crystal & symmetry & system & functional & remark & result \\
\hline
w-AlN & - & Li_Al-S_N, energetically preferred configuration in each charge state & HSE & not checked against measurements & Fermi level above E_V at which the stable charge state changes between 0 and -1, for a hydrostatic volume change of -1.5% 1.304 eV; Fermi level above E_V at which the stable charge state changes between 0 and -1, for a hydrostatic volume change of +1.5% 1.311 eV; (0/-1) charge transition level above the VBM at -2% biaxial strain in the (001) plane 1.396 eV; (0/-1) charge transition level above the VBM at +2% biaxial strain in the (001) plane 1.188 eV; thermodynamic transition level (0/-1) relative to the valence band maximum, uniaxial stress along [100] giving -1% strain, energetically preferred orientation 1.329 eV; thermodynamic transition level (0/-1) relative to the valence band maximum, uniaxial stress along [100] giving +1% strain, energetically preferred orientation 1.286 eV \\
monoclinic HfO₂ & P2₁/c & Mg_Hf-S_O, energetically preferred configuration in each charge state & HSE & its two charges lie on unlike sites or axes; not checked against measurements & Fermi level above E_V at which the stable charge state changes between +2 and 0, for a hydrostatic volume change of -1.5% 2.551 eV; Fermi level above E_V at which the stable charge state changes between +2 and 0, for a hydrostatic volume change of +1.5% 2.545 eV; (+2/0) charge transition level above the VBM at -2% biaxial strain in the (001) plane 2.588 eV; (+2/0) charge transition level above the VBM at +2% biaxial strain in the (001) plane 2.535 eV; Fermi level above E_V at which the stable charge state changes between +2 and 0, at +1% strain under uniaxial stress along [100] 2.476 eV \\
4H-SiC & - & C_Si-N_C, energetically preferred configuration in each charge state & HSE & not checked against measurements & Fermi level above E_V at which the stable charge state changes between 0 and -1, for a hydrostatic volume change of -1.5% 2.807 eV; Fermi level above E_V at which the stable charge state changes between 0 and -1, for a hydrostatic volume change of +1.5% 2.789 eV; (0/-1) charge transition level above the VBM at -2% biaxial strain in the (001) plane 2.732 eV; (0/-1) charge transition level above the VBM at +2% biaxial strain in the (001) plane 2.667 eV; thermodynamic transition level (0/-1) relative to the valence band maximum, uniaxial stress along [100] giving -1% strain, energetically preferred orientation 2.725 eV; thermodynamic transition level (0/-1) relative to the valence band maximum, uniaxial stress along [100] giving +1% strain, energetically preferred orientation 2.750 eV \\